r2SCAN on r2SCAN+rVV10 geometries gives a surface Mo atom (bonded to 10 Mo, and to O and C of the adsorbate; level with the adsorbate-free surface's top heavy atom; one of 2 alike) beside intact adsorbed RuCpEt(CO)2 on clean Mo(110) (coverage = 0.89/nm2) a ground-state Bader charge of Mo of 0.34 e and a Bader charge on core-ionised Mo, counting the hole's positive charge of -0.12 e.